With PBE+D3, we obtain for an ultrathin sheet of antimony(III) sulfide (remark: doubtful) a hole conductivity effective mass (directional harmonic mean) of 2.198 m₀.

Calculations on BiScSTe2 [R3m, #160] with revPBE yield a hole conductivity effective mass (directional harmonic mean) of 0.134 m₀.

Calculations on Ba2PbTi3O9 [P3m1] with PBE (remark: doubtful) yield a hole conductivity effective mass (directional harmonic mean) of 0.970 m₀.

Calculations on Ag3In2BiO6 [C2/m] with PBE (remark: doubtful) yield a hole conductivity effective mass (directional harmonic mean) of 1.662 m₀.

With rev-vdW-DF2, we obtain for ordered SnS1.5Se0.5 [Cm, #8] (remark: doubtful) a hole conductivity effective mass (directional harmonic mean) of 0.544 m₀.

With LAK, we obtain for InAlO3 (indium aluminum oxide) [Cm, #8] (remark: doubtful) a hole conductivity effective mass (directional harmonic mean) of 2.696 m₀.

With r2SCAN+D4, we obtain for ordered AlS0.5Se0.5 [P-6m2, #187] a hole conductivity effective mass (directional harmonic mean) of 0.626 m₀, a polycrystalline shear modulus in the Voigt-Reuss-Hill approximation of 18.84 GPa, a Young's modulus (Voigt–Reuss–Hill average) of 47.04 GPa, a c11 of 108.7 GPa, a c12 of 29.28 GPa and a c13 of 8.22 GPa.

With PBE, we obtain for TlInGeCl3I3 [R3m, #160] (remark: doubtful: the gap is so narrow that the bands may be inverted) a hole conductivity effective mass (directional harmonic mean) of 1.063 m₀.

With r2SCAN+rVV10, we obtain for K3NaTeSeO8 [P3m1] (remark: doubtful) a hole conductivity effective mass (directional harmonic mean) of 3.437 m₀.

Calculations on ordered In0.5Ga0.5S [Pmn2_1, #31] with PBE yield a hole conductivity effective mass (directional harmonic mean) of 0.507 m₀.

Calculations on MgZnGeSiN4 [P1] with GLLB-SC yield a hole conductivity effective mass (directional harmonic mean) of 1.400 m₀.

Calculations on Ca2AsBr [P3m1, #156] with PBE (remark: doubtful) yield a hole conductivity effective mass (directional harmonic mean) of 1.034 m₀.

With RPBE, we obtain for ordered Mg0.5Zn0.5SnO3 [R3, #146] a hole conductivity effective mass (directional harmonic mean) of 2.394 m₀.

With PBE+D3(BJ), we obtain for ordered Hf0.5Ti0.5Br4 [P2, #3] (remark: doubtful) a hole conductivity effective mass (directional harmonic mean) of 1.183 m₀.

Calculations on sodium antimonite [C2/c, #15] with PBE yield a hole conductivity effective mass (directional harmonic mean) of 1.077 m₀, a polycrystalline shear modulus in the Voigt-Reuss-Hill approximation of 17.58 GPa, a Young's modulus (Voigt–Reuss–Hill average) of 44.04 GPa, a Γ-point frequency of the computational cell's topmost phonon branch of 571.1 cm⁻¹, a polycrystalline Poisson's ratio ν (Hill average) of 0.253 and an aggregate compressional wave velocity VP of 3.422 km s⁻¹.

With PBE+D3(BJ), we obtain for NaAg2SbS4 [I-42m, #121] a hole conductivity effective mass (directional harmonic mean) of 0.682 m₀.